Calculated properties

When substitutional silver on the rhodium site (next to 6 Rh and 6 Sn) in Rh5Sn3 (Cmmm) (1 of 20 replaced) is calculated with r2SCAN, the density of states within about 0.4 eV of the Fermi level is 0.466 states/eV per atom. When substitutional palladium on the gold site (5-fold site) in Sr2Au3Ga4Bi (C222) (1 of 9 replaced) is calculated with HSE06, the density of states within about 0.4 eV of the Fermi level is 0.339 states/eV per atom. We ran r2SCAN on Sr2Pt3Zn6 (P-62m) and found that its density of states within about 0.4 eV of the Fermi level is 0.361 states/eV per atom. We ran HSEsol on substitutional vanadium on the tantalum site in MAX-phase Ta2GaC (1 of 16 replaced) and found that its density of states within about 0.4 eV of the Fermi level is 0.291 states/eV per atom. We ran SOGGA on substitutional silver on the copper site in SrAu4CuGa2 (R-3m) (1 of 4 replaced) and found that its density of states within about 0.4 eV of the Fermi level is 0.359 states/eV per atom. When Pd5Au4Ag2 (P-1) is calculated with r2SCAN (remark: doubtful), the density of states within about 0.4 eV of the Fermi level is 0.503 states/eV per atom. We ran PBEsol on substitutional iridium on the magnesium site in MgCu2O3 (Pmmn) (1 of 8 replaced) (remark: doubtful) and found that its density of states within about 0.4 eV of the Fermi level is 0.380 states/eV per atom and its net spin moment of the cell is 0.088 μB. We ran LDA on Pt substituting for Ni (next to 4 Ni and 8 Zn) in FeNi4Zn3 (P4/mmm) (25% Pt) and found that its density of states within about 0.4 eV of the Fermi level is 0.580 states/eV per atom, its spin polarisation near the Fermi level is -30.03 %, its net spin moment of the cell is 3.136 μB and its largest spin moment on one atom is 2.427 μB. We ran LDA on a neutral molybdenum-on-titanium antisite in TiMo3S6Se2 (Pmm2) (48-atom host supercell) and found that its density of states within about 0.4 eV of the Fermi level is 0.289 states/eV per atom. When a neutral indium vacancy (next to 4 Ag and 4 In) in Sr3Ag8In3 (C2/m) (28-atom host supercell) is calculated with r2SCAN, the density of states within about 0.4 eV of the Fermi level is 0.428 states/eV per atom. When substitutional gold on the nickel site (site 2 of 2) in Pt2Ni3Cu5 (P-6m2) (11.1% Au substitution) is calculated with vdW-DF2, the density of states within about 0.4 eV of the Fermi level is 0.808 states/eV per atom. We ran PBEsol on Au substituting for Cu in ZrCo4Cu (F-43m) (1 in 4) and found that its density of states within about 0.4 eV of the Fermi level is 1.232 states/eV per atom, its spin polarisation near the Fermi level is -58.20 %, its net spin moment of the cell is 17.16 μB and its largest spin moment on one atom is 1.208 μB. When CuF3 (Im-3) is calculated with BEEF-vdW, the density of states within about 0.4 eV of the Fermi level is 0.551 states/eV per atom. When Ta2WMoSe8 (P3m1) is calculated with optB88-vdW, the density of states within about 0.4 eV of the Fermi level is 0.358 states/eV per atom. We ran AM05 on a neutral H interstitial in V2Pd (Fd-3m) (24-atom cell) and found that its density of states within about 0.4 eV of the Fermi level is 0.936 states/eV per atom. We ran r²SCAN+SOC on substitutional indium on the silver site in SrLa2Ag2Al7 (C2/m) (1 of 6 replaced) and found that its density of states within about 0.4 eV of the Fermi level is 0.362 states/eV per atom.